{"compound": "3C-SiC", "space_group": "F-43m", "system": "(110) surface, 6.2 Å film, hydrogen-capped", "method": "GGA-PBEsol", "computed Eg [eV]": 2.33, "observed": "bulk SiC (3C, F-43m): band gap = 2.4 eV (indirect)"}
{"compound": "IrMo6Pt", "space_group": "No. 200", "system": "Pb-on-Pt substitution, 1-in-4 replacement", "method": "r²SCAN", "ΔE_sub [eV]": 2.23}
{"compound": "lutetium scandium oxide", "space_group": "No. 156", "system": "(11-20) surface, film thickness 6.9 Å", "method": "LDA", "surface energy σ [J m-2]": 1.79}
{"compound": "Al2CuMn", "space_group": "No. 123", "method": "LDA", "magnetic moment [μ_B/atom]": 0.55}